[r2SCAN] orthorhombic GaCuS₂ [Pca2₁], (110) face: surface energy σ = 0.5 J m⁻²
[r2SCAN+rVV10] rhombohedral MgSb₂I₂ [R3m], (11-20) face: surface energy σ = 0.5 J m⁻²
[r2SCAN+rVV10] orthorhombic NOF [Pnma], (301) face: surface energy σ = 0.1 J m⁻²
[r2SCAN+rVV10] CuAu-I AlInAs₂, (112) face: surface energy σ = 0.8 J m⁻²
[r2SCAN] monoclinic ReRb₃O₅ [P2₁], (100) face: surface energy σ = 0.2 J m⁻²
[r2SCAN] tetragonal Sn₂GeO₆ [P4₂/mnm], (201) face: surface energy σ = 1.4 J m⁻²
[r2SCAN] monoclinic GaLuO₃ [P2₁/c], (100) face: surface energy σ = 1.0 J m⁻²
[r2SCAN+rVV10] monoclinic Ga₂Te₅ [P2₁/c], (001) face: surface energy σ = 0.2 J m⁻²
[r2SCAN] orthorhombic HfK₂O₃ [Cmcm], (100) face: surface energy σ = 0.5 J m⁻²
[r2SCAN] rhombohedral AlF₃, (10-14) face: surface energy σ = 1.2 J m⁻²
[r2SCAN] LaNiP [P63/mmc], (10-12) surface, no spin: surface energy σ = 1.1 J m⁻²
[r2SCAN] CuAl2Si2As5 [P1], (-122) surface (remark: may be polar): surface energy σ = 0.8 J m⁻²
[r2SCAN+rVV10] orthorhombic In₂Zn₄As₃I₅ [Pmm2], (010) face, another cut (remark: may be polar): surface energy σ = 0.6 J m⁻²
[r2SCAN] cubic TaHf₃N₄ [Pm-3m], (310) face: surface energy σ = 2.0 J m⁻²
[PBEsol] orthorhombic RhSm₂Ca₅ [Cmcm], (151) face: surface energy σ = 0.6 J m⁻²
[r2SCAN] orthorhombic GeAs [Pbam], (210) face: surface energy σ = 0.6 J m⁻²